Task: estimate the DLPNO-CCSD(T)/CBS//B3LYP-D4 plus ωB97M-V/SMD solvation result for Si–H bond cleavage in Si(OH)F₂-H by F⁻ in aqueous solution (3 additional explicit H₂O, etchant at 1 mol L⁻¹, associative reaction path) (remark: this method missed its lab check; no saddle was found, so a constrained structure stands in for it).
Answer: Gibbs energy of the first transition state relative to the separated reactants (Si-F forms, 25 °C) 24.3 kJ/mol

Task: estimate the DD-r²SCAN result for W on In's site next to interstitial F in InGaZnO4 [P2/m] (with its cations ordered, in its lowest form at each charge) (remark: not checked against measurements).
Answer: relaxation volume (charge +2, Fermi level at the valence band top) 10.4 Å³, relaxation volume (charge +2, Fermi level at the conduction band bottom) 17.7 Å³, slope of the formation energy with tensile biaxial strain in the (001) plane (charge +2, Fermi level at the valence band top) 72 meV/% and slope of the formation energy with tensile strain under uniaxial stress along [100] (charge +2, Fermi level at the valence band top) 57 meV/%

Q: What does r²SCAN+rVV10 give for wurtzite AlN with Dy on 25% of the cation sites (stress-free, one quasi-random Al36Dy12N48 cell)?
A: The volume per cation site is 23.93 Å³, the c/a ratio is 1.565 and the mean internal parameter u is 0.3888.

Q: What does ωB97X-D3(BJ) give for gaseous BCl2(Me-amd)⁻ (doublet, anion of: dichloro(N,N'-dimethylacetamidinato)borane)?
A: The Hirshfeld charge on the B atom is 0.11 e, the least positive Hirshfeld charge on one Cl atom is -0.27 e, the most positive Hirshfeld charge on one Cl atom is -0.25 e, the Hirshfeld charge on the N,N'-dimethylacetamidinato ligand is -0.58 e, the Hirshfeld spin population on the B atom is 0.03 and the Hirshfeld spin population on each Cl atom is 0.01.

Task: estimate the ωB97M(2) with measured sublimation enthalpies result for the reaction MoO2Cl2(g) + H2(g) → Mo(s) + O2(g) + 2 HCl(g) (remark: the same calculation in ωB97M-V missed its lab check).
Answer: reaction enthalpy at 298 K 4.72 eV

Q: What does r²SCAN-D4//ωB97X-D3(BJ) give for the WCl₂Br₂ + Br⁻ channel of DEA to gaseous WCl₂Br₃ (remark: not checked against measurements)?
A: The thermochemical threshold energy at 0 K is -1.08 eV.

Task: estimate the HSE06-D3(BJ)//r²SCAN+rVV10 result for the reaction O-H* + Ru(tmm)(CO)3 → O-Ru(CO)3(tmm·H)* (Ru(tmm)(CO)3 = tricarbonyl(trimethylenemethane)ruthenium) at a full inhibitor layer of aniline (bound by aniline + OH* → C6H6N* + H2O; 2.7 per nm²), less one molecule per cell, on amorphous TiO₂ with 4.1×10¹⁴ OH/cm² (lateral cell area: 1.46 nm²) (remark: not checked against measurements; an unconfirmed saddle; one patch of a glass that a learned potential made).
Answer: transition-state energy (relative to the separated reactants) 0.22 eV, activation barrier (from the adsorbed state) 1.07 eV and shift of the transition-state energy by the inhibitor (inhibited less uninhibited surface, each at its best site) 0.00 eV

Q: What does ωB97M-V//ωB97X-D3(BJ) give for gaseous SnF3Cl (name: chlorotrifluorotin)?
A: The Sn 5s share of the extra electron's orbital in the relaxed anion is 40 %, the Cl 3p share of the extra electron's orbital in the relaxed anion is 22 %, the F 2p share of the extra electron's orbital in the relaxed anion is 18 %, the Sn 5p share of the extra electron's orbital in the relaxed anion is 14 % and the root-mean-square radius of the extra electron's orbital in the relaxed anion is 2.0 Å.

Task: estimate the r²SCAN result for a Ga atom (neighbours O at 1.82, 1.84, 1.92 and 2.04 Å; nearest metal Ga at 2.83 Å; 1.94 Å from the defect) at an O vacancy (charge +1; the missing O was bonded to 2 Ga; nearest metals Ga at 1.8 Å, Ga at 1.9 Å, Ga at 2.6 Å, Ga at 3.6 Å and Ga at 3.6 Å) in amorphous-phase Ga₂O₃ (remark: not checked against measurements; a learned potential made the glass; the structure isn't a minimum in HSE06; this method's Ga and In couplings were 30 to 70% too small in two measured radicals; the isotropic part lacks core polarization; this form is never the stable one in HSE06).
Answer: isotropic ⁶⁹Ga hyperfine coupling 234 MHz, principal ⁶⁹Ga hyperfine value (smallest in size) 208 MHz, principal ⁶⁹Ga hyperfine value (middle in size) 210 MHz and principal ⁶⁹Ga hyperfine value (largest in size) 284 MHz

Q: What does GGA-PBEsol give for an anatase cell of 12 TiO₂ units in which beryllium replaces 1 of the titanium atoms and 1 oxygen atom is missing (lowest-energy configuration found, relaxed at zero stress, space group Cm, ideal anatase axes a ≤ b, single domain, clamped, 0 K) (remark: the same calculation in r2SCAN+rVV10 missed its lab check)?
A: The permittivity between fields of ±1 MV/cm (along a) is 48.1, the polarization induced by 1 MV/cm (along a) is 4.17 μC/cm² and the energy density stored at 1 MV/cm (along a) is 2.06 J/cm³.

Q: What does r²SCAN with semicore states give for an In atom (bonded to 5 O at 2.06 to 2.35 Å) in amorphous In-Ga-Zn oxide (In:Ga:Zn = 5:1:3) (defect-free, quenched sample 4) (remark: such values missed their lab check, which had only other elements; a learned potential made the glass)?
A: The quadrupole coupling C_Q of ¹¹⁵In is 162 MHz.

Q: What does transition-state theory on rev-vdW-DF2//r²SCAN+rVV10 give for the reaction Ru(tmm)(CO)3 → RuC7H6O3* (in which its C bonds to the surface's N; Ru(tmm)(CO)3 = tricarbonyl(trimethylenemethane)ruthenium) on clean TiN(100) (1.16 nm² slab cell, gas phase at 10 Pa) (remark: this method missed its lab check on sticking probabilities; the product can fall back, so it assumes a further step that takes 1 s)?
A: The log10 of the net rate per site in s⁻¹, ignoring competing reactions (150 °C) is -4.8, the log10 of the net rate per site in s⁻¹, ignoring competing reactions (250 °C) is -6.8, the log10 of the net rate per site in s⁻¹, ignoring competing reactions (350 °C) is -8.2 and the log10 of the net rate per site in s⁻¹, ignoring competing reactions (450 °C) is -9.2.